First-principles data

Hg₄Zn₂Se₅Te [P3m1] was studied in r²SCAN+SOC, where its volume equals 28.0 Å³ per atom.

L12 Ni3Co [Pm-3m] was studied in r²SCAN (remark: doubtful), where its density of states within about 0.2 eV of the Fermi level equals 1.074 states/eV per atom and its mean Fermi velocity equals 2.985 10⁵ m/s.

Within r²SCAN, ZnCo₂ZrHf [Imm2] (uniaxially strained by +2.25% along [010]) is found to have a volume of 15.5 Å³ per atom.

SnHf₂GeO₈ [Cmmm] was studied in GGA-PBEsol, where its transverse speed of sound in a polycrystal equals 3.625 km/s and its elastic Debye temperature equals 532.0 K.

Zn₂RuLa₃ [P4/mmm] ((001) in-plane biaxial strain of -1.6%) was studied in HISS, where its lowest optical phonon at the zone centre (negative if imaginary) equals 56.34 cm⁻¹.

AlCuBa₂ [R3m] was studied in HSE, where its calculated band gap equals 0.00 eV.

Within GGA-PBEsol, NiAl5 [I4/mcm] is found to have a formation energy of -0.25 eV per atom.

Within HSEsol, Hg₃MgTe₄ [P4̄m2] is found to have a calculated smallest direct gap of 0.539 eV.

Within GGA-PBEsol, PbGe₂Si₃N₈ [R3̄m] is found to have a lowest optical phonon at the zone centre (negative if imaginary) of 118.6 cm⁻¹.

Sn₃SeS₅ [R3] (uniaxially strained by -0.75% along [112̄0]) was studied in HSE06+D3(BJ), where its calculated band gap equals 1.94 eV.

NiPtNb₂ [P4/mmm] was studied in rSCAN (remark: doubtful), where its mean Fermi velocity equals 4.675 10⁵ m/s.

Ir₄ScY₃ [P4/mmm] was studied in PET-OMat-S (machine-learned potential), where its elastic constant C44 equals 58.11 GPa, its Poisson's ratio (Hill average) equals 0.338, its longitudinal speed of sound in a polycrystal equals 4.168 km/s, its transverse speed of sound in a polycrystal equals 2.061 km/s and its elastic Debye temperature equals 256.7 K.

Ga₃In₃Y₂N₈ [P3m1] was studied in HSE, where its calculated band gap equals 1.58 eV.

SnZrTe₄ [P3m1] was studied in r²SCAN+D3(BJ), where its lattice constant a equals 4.053 Å, its lattice constant c equals 13.61 Å, its density equals 6.181 g/cm³ and its mean distance to the nearest neighbour equals 2.922 Å.

Within r²SCAN, InZn₂Rh [I4̄m2] is found to have a formation energy of -0.29 eV per atom.

K2TlAsCl6 [R3] was studied in HSE (remark: doubtful: the cell may not be fully relaxed), where its volume equals 32.2 Å³ per atom.

InSbS3 [C2/m] was studied in rVV10 (remark: without LO-TO splitting), where its highest zone-center phonon frequency equals 296 cm⁻¹.

SnMgCl₆ [R3̄] was studied in GGA-PBEsol, where its formation energy equals -1.29 eV per atom.

Within HSE, KB₃S₅ [P1] (uniaxially strained by +2.4% along [010]) (remark: doubtful: two programs disagree under PBEsol) is found to have a lattice constant c of 6.333 Å.

Within PET-OMAD-S (machine-learned potential), TiCuAl6 [Cmmm] is found to have a formation energy of -0.10 eV per atom.

AgCNS [C2/c] (shear strain of +1.5% between the [010] and [100] directions) was studied in GGA-PBEsol, where its static dielectric constant equals 13.1.

Within r²SCAN, Ba₂SeH₂ [P3̄m1] (at a pressure of 2 GPa) is found to have a calculated smallest direct gap of 2.568 eV.

AlCo₃Y₂ [R3̄m] was studied in AM05, where its density of states within about 0.2 eV of the Fermi level equals 1.008 states/eV per atom.

SnSeS4 [P2/m] was studied in r²SCAN+rVV10 (remark: without LO-TO splitting), where its highest zone-center phonon frequency equals 352 cm⁻¹.

Nb3Ta2Mo [Amm2] was studied in GGA-PBEsol, where its resistivity at 300 K equals 16.3 μΩ cm.

Within HSE, MgSe [P4₂/mnm] is found to have a calculated band gap of 3.62 eV. In experiments on MgSe (zincblende, F-43m), the band gap is 4.0 eV.

Cu₂NiTa [P4mm] was studied in LDA, where its volume equals 12.3 Å³ per atom.

Within PET-OMAD-S (machine-learned potential), Sn₂CdBeAs₄ [I4̄] is found to have a volume of 24.8 Å³ per atom.

Ir₄Ru₂CrTi [P4/mmm] was studied in HSE, where its density of states within about 0.4 eV of the Fermi level equals 0.603 states/eV per atom and its highest zone-centre vibration of the computed cell equals 265.7 cm⁻¹.

Within WC, Pb₂CsF₅ [I4/mmm] (+1.6% [100] uniaxial strain, lateral dimensions fixed) is found to have an energy relative to the unstrained cell of 1.391 meV/atom and a uniaxial stress, positive in tension of 1.469 GPa.

Within GGA-PBEsol, MoWV₂Ta₂ [P4mm] is found to have an elastic constant C33 of 347.6 GPa, an elastic constant C44 of 23.38 GPa, a Poisson's ratio (Hill average) of 0.412, a longitudinal speed of sound in a polycrystal of 4.611 km/s, a transverse speed of sound in a polycrystal of 1.780 km/s and an elastic Debye temperature of 242.0 K.

Within PET-OMAD-S+D3(BJ) (machine-learned potential), Ga₄YN₅ [I4/m] is found to have a lowest optical phonon at the zone centre (negative if imaginary) of -239.3 cm⁻¹.